DFT results

Formula; Case; Method; Remark; Core-level Hf 4f7/2 binding energy (from the vacuum level of the adsorbate-free surface, calibrated to one measured line) [eV]
a-HfO₂ (6.7 OH/nm²); "surface Hf atom (bonded to 6 O, and to O of the adsorbate; 3.0 Å below the adsorbate-free surface's top heavy atom) beside the adsorbed product of the step O-H* + MoO2Cl2 → O-MoO2Cl* + HCl, coverage 0.84 × 10¹⁴ cm⁻²"; PBEsol ΔSCF on r2SCAN+rVV10 geometries; "its lab check passed, but had no case like this; one small patch, and a learned potential made the glass; its calibration, in a metal, may not carry over; the product may have lower forms; less sure for a transition metal in a compound"; 20.64